## SiO$_{2}$(101) surface (α-cristobalite) bearing 4.9 OH/nm² as single silanols, reaction O-SiH3* + H2O2 → O-SiH2(OH)* + H2O (oxidant's insertion; following O-H* + SiH3(NiPr2) → O-SiH3* + HNiPr2; the grafted Si is bonded to one O of the surface), surface cell area 1.63 nm²
ωB97M-V//r²SCAN+rVV10 results
remark: not checked against measurements
activation barrier (from the adsorbed state): 1.45 eV